Computed values

1. N on C's site with added H near the interface of nitrided SiO2 on the polar faces of 4H-SiC, 3.8 Å into 4H-SiC from interface 1, Si face (0001) of 4H-SiC against nitrided SiO2: HISS (remark: one site in one model; a metastable level in HSE06; its depth differs with its charge; the same calculation in HSE06 missed its lab check) transition level above valence band of 4H-SiC (+2/+1) 2.52 eV, transition level above valence band of 4H-SiC (+1/0) 1.13 eV